Simulation summary

G0W0@r2SCAN run on Zr2(AsO4)2(SO4) (Pc) finished: computed lowest direct QP bandgap (G0W0, before subtracting the exciton binding energy) = 7.60 eV